Computed values

We ran r2SCAN+rVV10 on ZnIn2GeN4 [Pc] and found that its bulk modulus B$_0$ is 164 GPa.
When I1 In1 Pb1 Se1 [R3m, rhombohedral] is calculated with r2SCAN+rVV10, the κ$_L$ along a at 300 K (BTE, r2SCAN) is 0.81 W/m-K, the lattice thermal conductivity along the b axis at 300 K (BTE, r2SCAN) is 0.81 W/m-K, the lattice thermal conductivity κ$_L$ in the c direction at 300 K from the phonon BTE with the r2SCAN functional is 0.68 W/m-K, the Λ$_{50}$ at 300 K (phonon BTE, r2SCAN) is 6.4 nm, the isotropic average of the lattice thermal conductivity tensor at 300 K without isotopic disorder (phonon Boltzmann equation, r2SCAN meta-GGA) is 0.77 W/m-K and the proportion of heat-carrying phonon scattering due to four-phonon interactions in an r2SCAN BTE calculation at 300 K is 13.0 %.
When the calcium gallium carbide CaGaC$_3$ [R-3m, rhombohedral] is calculated with r2SCAN, the theoretical density is 3.49 g cm⁻³, the formation energy ΔE$_{cp}$ relative to the most competing phases is -36 meV per atom, the E$_{coh}$ per atom is 5.84 eV per atom and the density of states at the Fermi level is 0.19 per eV per atom.
We ran HSE06 on TlMg2SbO6 [R3] and found that its computed E$_{gap}$ is 2.9 eV.